Formula & Symmetry & System & Functional & Remark & Result \\
\hline
bixbyite In$_2$O$_3$ & - & palladium on the indium site, 6-coordinate In site, mean In–O bond length 2.18 Å, spin-only moments 0 μB (charge +1) and 1 μB (charge 0) & DD-r²SCAN + one-dimensional multiphonon theory with HSE06 coupling & other routes probably dominate; such values missed their lab check badly, and real capture can be far faster & direct MPE electron capture cross section at 300 K (initial charge +1) 5.1e-16 cm² \\
monoclinic HfO$_2$ & - & strontium on the hafnium site adjacent to an oxygen monovacancy, 3-coordinate O site, mean O–Hf bond length 2.08 Å, spin-only moments 0 μB (charge 0) and 1 μB (charge -1) & DD-r²SCAN + one-dimensional multiphonon theory with HSE06 coupling & from an extrapolated curve; such values missed their lab check badly, and real capture can be far faster & direct MPE electron capture cross section at 300 K (initial charge 0) 6e-15 cm² \\
4H-CSi & P6$_3$mc & silicon antisite on the carbon site adjacent to the hydrogen interstitial, at the k site of the C sublattice, magnetization 0 μB (charge state +1) and 1 μB (charge state 0), metastable geometry in charge state 0 & r²SCAN + one-dimensional multiphonon theory with HSE06 coupling & one charge is never the lowest (negative U); from an extrapolated curve; such values missed their lab check badly, and real capture can be far faster & direct MPE electron capture cross section at 300 K (initial charge +1) 3e-14 cm² \\
HfZrO4 & Pc & vacancy of O next to a vacancy of O, on the O site with 2 Hf + 1 Zr neighbours at a mean 2.11 Å and the O site with 2 Hf + 2 Zr neighbours at a mean 2.19 Å, net spin 0 μB at charge -2 and 1 μB at charge -3 & HISS + one-dimensional multiphonon theory with HSE06 coupling & one charge is never the lowest (negative U); the carrier changes its orbital on the way; such values missed their lab check badly, and real capture can be far faster & direct MPE electron capture cross section at 300 K (initial charge -2) 1.4e-18 cm² \\
α-Al$_2$O$_3$ & - & interstitial aluminum, total spin moment of 1 μB in the +2 charge state and 0 μB in the +1 charge state & r²SCAN + one-dimensional multiphonon theory with HSE06 coupling & one charge is never the lowest (negative U); near or past the s-wave limit, so it only shows fast capture; such values missed their lab check badly, and real capture can be far faster & direct MPE electron capture cross section at 300 K (initial charge +2) 3.5e-12 cm² \\
zinc-blende AsGa & F$\bar{4}$3m & carbon on the arsenic site adjacent to a gallium monovacancy, total magnetic moment 0 μB for q = 0 and 1 μB for q = -1, metastable configuration at q = -1 & HSE06 + one-dimensional multiphonon theory & the same atoms are lower as another defect; the pair isn't bound at some charges; one vibration describes it poorly; such values missed their lab check badly, and real capture can be far faster & direct MPE electron capture cross section at 300 K (initial charge 0) 1.3e-15 cm²; direct MPE electron capture cross section at 150 K (initial charge 0) 6e-16 cm²; direct MPE electron capture cross section at 450 K (initial charge 0) 1.4e-15 cm²; direct multiphonon rate coefficient for electron capture at T = 300 K into the defect with initial charge q = 0 6e-08 cm³/s; E$_σ$ for electron capture near 300 K, initial charge state q = 0 0.01 eV \\
monoclinic O$_2$Zr & P2$_1$/c & interstitial zirconium, total spin moment of 1 μB in the +3 charge state and 0 μB in the +2 charge state & HSE06 + one-dimensional multiphonon theory & other routes probably dominate; such values missed their lab check badly, and real capture can be far faster & direct MPE electron capture cross section at 300 K (initial charge +3) 5.1e-16 cm²; direct MPE electron capture cross section at 150 K (initial charge +3) 4.6e-16 cm²; direct MPE electron capture cross section at 450 K (initial charge +3) 8.4e-16 cm²; direct multiphonon rate coefficient for electron capture at T = 300 K into the defect with initial charge q = +3 3.4e-09 cm³/s; E$_σ$ for electron capture near 300 K, initial charge state q = +3 0.02 eV \\
hexagonal GaN & - & germanium on the gallium site adjacent to a nitrogen monovacancy, total magnetic moment 0 μB for q = +2 and 1 μB for q = +1, metastable configuration at q = +1 & DD-r²SCAN + one-dimensional multiphonon theory with HSE06 coupling & the pair isn't bound at some charges; from an extrapolated curve; such values missed their lab check badly, and real capture can be far faster & direct MPE electron capture cross section at 300 K (initial charge +2) 4e-14 cm² \\
Si-I & - & carbon interstitial, total spin moment of 1 μB in the +1 charge state and 0 μB in the 0 charge state & DD-r²SCAN + one-dimensional multiphonon theory with HSE06 coupling & other routes probably dominate; such values missed their lab check badly, and real capture can be far faster & direct MPE electron capture cross section at 300 K (initial charge +1) 1e-23 cm² \\
InGaZnO4 & P2/m & N on O's site next to Sn on In's site, with its cations ordered, on the In site with 6 O neighbours at a mean 2.19 Å and the O site with 1 Ga + 3 In neighbours at a mean 2.15 Å, net spin 1 μB at charge +3 and 2 μB at charge +2, in a metastable form at charge +2 & DD-r²SCAN + one-dimensional multiphonon theory with HSE06 coupling & it has rearranged away from the named sites; one charge is never the lowest (negative U); the pair isn't bound at some charges; one vibration describes it poorly; from an extrapolated curve; near or past the s-wave limit, so it only shows fast capture; such values missed their lab check badly, and real capture can be far faster & direct MPE electron capture cross section at 300 K (initial charge +3) 3e-12 cm² \\
anatase (O$_2$Ti) & - & iron on the titanium site, total spin moment of 4 μB in the +2 charge state and 3 μB in the +1 charge state & HISS + one-dimensional multiphonon theory with HSE06 coupling & the same atoms are lower as another defect; the spin is unsure; a lower electronic state was found; the host also self-traps holes; such values missed their lab check badly, and real capture can be far faster & direct multiphonon hole capture cross-section at 300 K, charge state +1 3.9e-15 cm² \\
β-Si3N4 & P63/m & Ti on Si's site next to a vacancy of N, on the N site with 3 Si neighbours at a mean 1.73 Å, net spin 0 μB at charge +3 and 1 μB at charge +2, in a metastable form at charge +3 & DD-r²SCAN + one-dimensional multiphonon theory with HSE06 coupling & one charge is never the lowest (negative U); the repulsion is overstated; depends on where the coupling is taken; such values missed their lab check badly, and real capture can be far faster & direct multiphonon hole capture cross-section at 300 K, charge state +2 5.4e-24 cm² \\
sinoite (N$_2$OSi$_2$) & - & chromium on the silicon site, total spin moment of 2 μB in the 0 charge state and 3 μB in the -1 charge state & DD-r²SCAN + one-dimensional multiphonon theory with HSE06 coupling & from an extrapolated curve; other routes probably dominate; such values missed their lab check badly, and real capture can be far faster & direct multiphonon hole capture cross-section at 300 K, charge state -1 4.8e-24 cm² \\